r²SCAN+rVV10 run on TiN(111), with a full layer of O in the places of the next N, surface Ti atom (bonded to 3 O and 3 N; 0.9 Å below the surface's top heavy atom; one of 12 alike) (remark: an idealized termination) finished: bonded Ti–O distance = 1.96 Å, minimum Ti–N bond length = 2.12 Å, distance from Ti to its farthest bonded N neighbor = 2.13 Å